Calculated properties

formula & space group & case & functional & remark & result \\
\hline
amorphous In$_2$O$_3$ & - & O atom (neighbours In at 2.10 Å (which has 5 O), In at 2.25 Å (6 O), In at 2.25 Å (6 O), In at 2.30 Å (6 O)), no defects, quench #1, broadening = 1 eV, energy calibrated to expt. ZnO peak & r²SCAN with half a core hole & such values missed their lab check; a learned potential made the glass & onset of the O K-edge absorption (where the cross-section reaches 0.25 Mb) 531.45 eV; centroid of the O K-edge absorption (over 528 to 548 eV) 537.97 eV; peak energy of the O K-edge absorption (1st of 2 peaks) 533.4 eV; peak energy of the O K-edge absorption (2nd of 2 peaks) 536.7 eV \\
aqueous Y-O scission with HF as the etching species (YF$_2$(H$_2$O)-OY(OH)$_2$(H$_2$O) cluster for Y$_2$O$_3$) & - & pathway with the entering group first bound to the metal, at 1 M etchant with 3 more explicit waters & ωB97M-V/SMD//B3LYP-D4 & this method missed its lab check; the metal has fewer neighbors than in many solids, so may react far more easily than its film; the metal may hold too few waters; ωB97M-V's barriers on metals are below measured ones; forms with a further bridge, which can be much lower, were left out & Gibbs energy barrier at 25 °C (largest rise from the reactants or any minimum reached first) 46.8 kJ/mol; log10 of the Eyring rate per bond in s⁻¹ (25 °C, 1 mol/L of etchant) 4.6 \\
α-quartz O$_2$Si & P3$_2$21 & scandium incorporated on the silicon sublattice, charge 0, spin 1/2, about C1 symmetry, nucleus: Si with 4 O at 1.59 to 1.63 Å, 4.18 Å from the atom with the most spin & DD-PBE0 on HSE06 geometries & HSE06, which gave the structure, may spread the hole too far; the isotropic part lacks core polarization & isotropic ²⁹Si hyperfine coupling a 1.54 MHz; axial ²⁹Si hyperfine coupling b (A∥ = a + 2b) -0.25 MHz \\
As$_3$La$_4$ & I$\bar{4}$3d & at the r2SCAN equilibrium geometry & DFT (PBEsol) & without dispersion, so weakly bound layers or chains may lie too far apart & mean Fermi velocity 2.17 ×10⁵ m/s \\
wurtzite CoO(0001) with 5.7 bridging OH per nm² (a model of cobalt's native oxide) & - & reaction C6H6N* + H2O → aniline + OH* at a full inhibitor layer of aniline (bound by aniline + OH* → C6H6N* + H2O; 3.6 per nm²), 1.40 nm² cell, gas at 10 Pa & transition-state theory on rev-vdW-DF2//r²SCAN+rVV10 & r2SCAN+rVV10 missed its lab check on layers' densities and losses; includes a rearrangement of the surface; this method nearly closes the oxide's gap & Arrhenius activation energy of the reaction from the adsorbed state (250 °C) 0.19 eV; log10 of the rate constant of the reaction from the adsorbed state in s⁻¹ (250 °C) 11.3 \\
CFCO adsorbed on the Cu(111) surface & - & - & rev-vdW-DF2 & this method missed its lab check & formation energy (against H2O(g), CH4(g), HF(g) and H2(g)) 5.08 eV \\
Si(100)-(2×1) with each dimer carrying OH on one atom and H on the other, OH always on the same side of the row & - & reaction O-H* + O-SiH2Cl* → (O)2SiH2* + HCl (later ligand exchange; following O-H* + SiH2Cl2 → O-SiH2Cl* + HCl; the grafted Si is bonded to one O of the surface), 1.18 nm² supercell & ωB97M-V//r²SCAN+rVV10 with a CCSD(T) cluster correction & r2SCAN+rVV10 missed its lab check on barriers & activation barrier 1.16 eV; reverse barrier (from the adsorbed products) 0.96 eV \\
Ge(100)-(2×1), with one SH and one H on each dimer, and every SH on the same side of the row & - & recoil ejection of SH from the surface, kick along the outward normal to the group SH as a whole, which has 1 S-Ge bond to the surface and whose S lies 0.23 Å below the highest atom, 1.28 nm² cell at 0 K, one trajectory after a recoil of 3.325 eV & r²SCAN molecular dynamics & - & magnetic moment within the SH's atomic spheres (at 13.09 fs) 0.00 μB; magnetic moment within the SH's atomic spheres (at 26.08 fs) 0.00 μB; magnetic moment within the SH's atomic spheres (at 45.88 fs) 0.00 μB; magnetic moment within the SH's atomic spheres (at 70.08 fs) 0.42 μB; magnetic moment within the SH's atomic spheres (at 103.08 fs) 0.49 μB \\
CH3CNC adsorbed on Ru(0001) & - & - & rev-vdW-DF2 & - & net Bader charge on the adsorbate -0.80 e; work function change on adsorption (one adsorbate per 1.02 nm²) -0.29 eV; highest harmonic wavenumber of the adsorbate 3007 cm-1 \\
a free-standing (110) film of 8 cation layers cut from polar orthorhombic (Pca21) ZrO2 & - & polar axis c, with 3 × (O replaced by 2 F) on each face per 37 Å² cell & r²SCAN+rVV10 & not checked against measurements; it may have no barrier to the lower form; only metastable & mean bond length in cation layer 1 (counted from the face with the higher vacuum level) 2.067 Å; mean bond length in cation layer 2 (counted from the face with the higher vacuum level) 2.137 Å; mean bond length in cation layer 3 (counted from the face with the higher vacuum level) 2.161 Å; mean bond length in cation layer 4 (counted from the face with the higher vacuum level) 2.131 Å; mean bond length in cation layer 5 (counted from the face with the higher vacuum level) 2.136 Å; mean bond length in cation layer 6 (counted from the face with the higher vacuum level) 2.149 Å \\
[Y(H$_2$O)$_8$]3+ + C$_2$H$_4$NO$_2$- = [Y(C$_2$H$_4$NO$_2$)(H$_2$O)$_6$]2+ + 2 H$_2$O (aqueous) & - & ligand, in any protonation state: glycinate & PBE0-D3(BJ)/SMD//B3LYP-D4 with no outer waters & the same calculation in ωB97M-V/SMD missed its lab check; the method's mean absolute error on like measurements is 8.8 log units & log10 of the binding constant at 25 °C 11.0 \\
Al/Co-terminated CoAl(110) with one Co atom 2.1 Å below the surface replaced by Si & - & - & rev-vdW-DF2 & metastable, as a structure with a displaced host atom lies lower & height of Si above the clean surface's top atoms -1.66 Å; displacement of Si from the lattice site 0.48 Å; distance from Si to the nearest Co 2.35 Å; distance from Si to the nearest Al 2.57 Å; Bader charge of Si -0.81 e; largest displacement of a host atom 0.45 Å \\
Nb(CH$_3$)$_3$Cl$_2$* + SiI$_3$* → Nb(CH$_3$)$_3$Cl* + SiClI$_3$* on NbSi$_2$(10$\bar{1}$2) (Si termination) & - & - & harmonic transition-state theory on optB88-vdW//rev-vdW-DF2 & the same calculation in rev-vdW-DF2 missed its lab check on barriers; only an estimate, as no saddle converged & log10 of the forward rate constant in s⁻¹ (200 °C, per site at unit coverages) 3.1; log10 of the forward rate constant in s⁻¹ (300 °C, per site at unit coverages) 5.3; log10 of the forward rate constant in s⁻¹ (400 °C, per site at unit coverages) 6.9; log10 of the backward rate constant in s⁻¹ (300 °C, per site at unit coverages) 11.7 \\
uncovered (110) surface of TiO$_2$ in the rutile structure & - & 1.15 nm² supercell & r²SCAN+rVV10 & one edge is a state of the slab's back; sensitive to the slab's thickness & highest occupied level of the slab (relative to vacuum) -7.53 eV; lowest unoccupied level of the slab (relative to vacuum) -5.26 eV \\
bromellite (BeO) & - & hydrogen incorporated on the oxygen sublattice, q = +1, defect density 1×10²⁰ cm⁻³, without phonon-carrier scattering, orientational average & r²SCAN + T-matrix and Boltzmann transport & this method missed its lab check on dopants that give free carriers & lattice thermal conductivity at 300 K (with only the defect's mass change) 283 W/(m K) \\
amorphous In-Ga-Zn oxide (In:Ga:Zn = 2:1:1) & - & O atom (bonded to 3 In; 2.84 Å from the defect) at an O vacancy holding one H (charge +1; as H on metal; the missing O was bonded to 3 In and 1 Zn; nearest metals Zn at 1.9 Å, In at 2.2 Å, In at 2.4 Å, In at 2.6 Å and In at 3.5 Å) & r2SCAN meta-GGA & such values missed their lab check; a learned potential made the glass & quadrupole coupling C_Q of ¹⁷O 6.30 MHz; field-gradient asymmetry η 0.39 \\